DFT results

compound & space group & case & measured & functional & remark & result \\
\hline
vacuum-separated ZrO2 (010) slab containing 6 cation planes and constructed from the antipolar orthorhombic structure (space group Pbca) & - & indexing cell: 10.1 × 5.3 × 5.1 Å, surface substitution: O → 2 F, count on each face: 2 per 51 Å² cell & - & r²SCAN+rVV10 & not checked against measurements & E_surf (mean of both faces, relative to the crystal and free HF and H2O at 0 K) 0.07 J m⁻²; formation energy relative to bulk monoclinic P21/c and gas-phase HF and H2O at 0 K 39.1 meV per cation; polymorph energy of the bulk from which the slab was cut, measured from the monoclinic (P21/c) bulk 21.0 meV per cation; total-energy change per oxygen atom of the bare film replaced by 2 F, with uptake of HF and release of H2O (exothermic if negative) -3.047 eV; unsigned vacuum potential jump ΔV_vac between opposite faces 0.00 eV; IP − IP_bare (each from the bulk valence band edge and averaged over both faces) -0.61 eV \\
free-standing (-101) slab of monoclinic (P21/c) Hf0.5Zr0.5O2 with 8 cation layers & - & Hf and Zr planes interleaved one by one, 1×2 periodic cell, both faces bare & - & r²SCAN on r²SCAN+rVV10 geometries & not checked against measurements & E_surf (mean of both faces) 1.53 J m⁻²; energy above the bulk monoclinic (P21/c) polymorph 417.5 meV per cation; unsigned vacuum potential jump ΔV_vac between opposite faces 0.00 eV \\
(010) slab in vacuum with 9 cation layers cleaved from bulk θ-Al2O3 (space group C2/m) & - & indices in the a, b, c = 11.8, 2.9, 5.6 Å setting, adsorbate-free & - & one-shot HSE06 on r²SCAN+rVV10 orbitals and geometries & not checked against measurements & E_surf (mean of both faces) 1.85 J m⁻²; energy relative to the bulk α (corundum, R-3c) phase 456.6 meV per cation; energy of the crystal that it was cut from relative to the bulk α (corundum, R-3c) phase 45.1 meV per cation \\
unsupported MgO(110) film (NaCl structure, Fm-3m, 10 cation layers) & - & 2×2 supercell, 2 × (O adsorbed as peroxide) per 50 Å² cell on each surface & - & one-shot HSE06 on r²SCAN+rVV10 orbitals and geometries & not checked against measurements & E_surf (mean of both faces, relative to the crystal and free O2 at 0 K) 2.21 J m⁻²; energy relative to the bulk rock salt (Fm-3m) phase and free O2 at 0 K 342.4 meV per cation; adsorption energy per O atom as peroxide, relative to the bare film and O2 (negative if favorable) -0.305 eV; IP − IP_bare (each from the bulk valence band edge and averaged over both faces) 0.21 eV \\
freestanding Ga2O3 membrane with (-201) faces and 6 cation layers, taken from the β polymorph (C2/m) & - & indexed with a = 12.2 Å, b = 3.0 Å, c = 5.8 Å, (2×1) slab, each surface with 2 adsorbed HCl per 45 Å² & - & PBEsol on r²SCAN+rVV10 geometries & not checked against measurements & E_surf (mean of both faces, relative to the crystal and free HCl at 0 K) -0.28 J m⁻²; energy relative to the bulk β (C2/m) phase and free HCl at 0 K -65.3 meV per cation; ΔE_ads per HCl vs. the bare slab (exothermic if negative) -1.672 eV \\
free-standing (110) slab of monoclinic (P21/c) HfO2 with 8 cation layers & - & biaxially strained by -1.5%, no adsorbates & - & one-shot HSE06 on r²SCAN+rVV10 orbitals and geometries & not checked against measurements & E_surf (mean of both faces, relative to the equally strained crystal) 1.57 J m⁻²; relative energy (unstrained monoclinic P21/c bulk taken as zero) 476.5 meV per cation; total energy of the uncleaved crystal at matching strain relative to that of undeformed monoclinic bulk (space group P21/c) 25.0 meV per cation \\
Al3Ti & I4/mmm & (001) surface, outer planes as cut: AlTi/Al2/AlTi/Al2 at depths of 0.0/2.2/4.3/6.5 Å, axes: 3.8 × 3.8 × 8.6 Å & - & rev-vdW-DF2 & not checked against measurements & E_surf (at mid-range chemical potentials) 2.40 J m⁻²; E_surf (Al-poor limit) 2.24 J m⁻²; E_surf (Al-rich limit) 2.57 J m⁻² \\
PtAl2 & Fm-3m & (331) surface, outer planes as cut: Al/Al/Pt/Al at depths of 0.0/0.7/1.0/1.4 Å & - & rev-vdW-DF2 & not checked against measurements; the surface reconstructs far from this termination & E_surf (at mid-range chemical potentials) 1.42 J m⁻²; E_surf (Al-poor limit) 1.49 J m⁻²; E_surf (Al-rich limit) 1.34 J m⁻² \\
RhSi & Pnma & (100) surface, outer planes as cut: Si/Rh2/Si/Si at depths of 0.0/1.0/2.1/2.8 Å, axes: 5.6 × 3.1 × 6.4 Å & - & RPBE//rev-vdW-DF2 & not checked against measurements & E_surf 2.18 J m⁻² \\
free-standing (110)-cut slab of CaF₂-type CeO2 (Fm-3m) containing 8 cation planes & - & biaxially strained by -2%, no adsorbates & - & PBEsol on r²SCAN+rVV10 geometries & not checked against measurements & E_surf (mean of both faces, relative to the equally strained crystal) 1.14 J m⁻²; energy relative to the bulk cubic (fluorite, Fm-3m) phase without strain 372.4 meV per cation; energy of the equally strained crystal that it was cut from relative to the bulk cubic (fluorite, Fm-3m) phase without strain 16.1 meV per cation; unsigned vacuum potential jump ΔV_vac between opposite faces 0.00 eV \\
6-cation-layer free-standing (10-10) slab of hexagonal wurtzite GaN (P63mc) & - & 2 adsorbed NH3 per face in a 2×1 cell (33 Å²) & - & PBEsol on r²SCAN+rVV10 geometries & not checked against measurements & E_surf (mean of both faces, relative to the crystal and free NH3 at 0 K) -0.09 J m⁻²; total energy minus the energies of bulk wurtzite (B4, P63mc) and isolated NH3 at 0 K -15.4 meV per cation; ΔE_ads per NH3 vs. the bare slab (exothermic if negative) -1.919 eV \\
Ti (01-14) surface & #194 & non-reconstructed, misoriented from the (0001) plane & Ti (phase not stated): mean surface energy 1.7 J/m² (high temperature, printed temperature unit doubtful) & r²SCAN+rVV10 on rescaled PBEsol geometries & not checked against measurements & E_surf 2.45 J m⁻² \\
AlNi (301) surface & #221 & miscut from aluminum-terminated (100), not reconstructed, second most favorable edge in PBEsol at the middle of the chemical potential range, most undercoordinated atom Al with 6 neighbors, 0.5 Al atoms per period above the bulk-plus-terrace count & - & DFT-PBEsol & not checked against measurements; may include a rearrangement that the flat terrace's cell can't make & E_surf (chemical potentials midway between the pure elements' limits) 2.44 J m⁻² \\
Ta & #229 & crystal surface cut parallel to the (9 9 -2) plane, non-reconstructed, misoriented from the (110) plane & - & LDA on rescaled PBEsol geometries & not checked against measurements & E_surf 2.83 J m⁻² \\
10-cation-layer free-standing (11-20) slab of hexagonal wurtzite ZnO (P63mc) & - & with 1 NH in place of 1 O per face in a 29 Å² surface unit cell & - & one-shot HSE06 on r²SCAN+rVV10 orbitals and geometries & not checked against measurements & E_surf (mean of both faces, relative to the crystal and free NH3 and H2O at 0 K) 1.23 J m⁻²; energy relative to the bulk wurtzite (P63mc) phase and free NH3 and H2O at 0 K 222.5 meV per cation; substitution energy relative to the clean slab, per O replaced by NH, with NH3 as reactant and H2O as by-product (negative if exothermic) 0.337 eV \\
CoSi2 (553) surface & - & fluorite structure, unreconstructed, vicinal to (111), terraces terminated by a complete Si-Co-Si trilayer, third most stable edge termination in PBEsol at mid-range chemical potentials, lowest-coordinated atom 4-fold Co, Si deficit of 1 per period relative to bulk plus terraces & - & r²SCAN+rVV10 on rescaled PBEsol geometries & not checked against measurements; run without spin, though a magnetic state lies lower & E_surf (chemical potentials midway between the pure elements' limits) 2.37 J m⁻² \\